Simulation summary

* reaction NiCp(NO)(g) + 11 O3(g) → Ni(s) + 5 CO2(g) + 3/2 H2(g) + NO(g) + 11 O2(g) + H2O(g): ωB97M(2) with measured sublimation enthalpies (remark: the same calculation in ωB97M-V missed its lab check) enthalpy change of the reaction at 298 K -43.02 eV
* reaction Ti(CH3)2Cp2(g) + SiHCl3(g) + 5 H2(g) → TiSi(s) + 6 C2H4(g) + 3 HCl(g): ωB97M(2) with measured sublimation enthalpies and rev-vdW-DF2's formation energy of the solid (remark: the same calculation in ωB97M-V missed its lab check) enthalpy change of the reaction at 298 K 3.39 eV
* reaction 1/2 [ScBr3]2(g) + 4 SiHCl3(g) → ScSi(s) + 3 SiBrCl3(g) + 1/2 H2(g) + 3 HCl(g): CCSD(T) with measured sublimation enthalpies and rev-vdW-DF2's formation energy of the solid enthalpy change of the reaction at 298 K 3.76 eV
* reaction Al(CH3CH(CH2)CH3)3(g) + Ru(C6H6)(chd)(g) → RuAl(s) + 2 C6H6(g) + 3 CH3C(CH2)CH3(g) + 5/2 H2(g), chd: 1,3-cyclohexadiene: ωB97M(2) with measured sublimation enthalpies and rev-vdW-DF2's formation energy of the solid (remark: the same calculation in ωB97M-V missed its lab check) enthalpy change of the reaction at 298 K 0.33 eV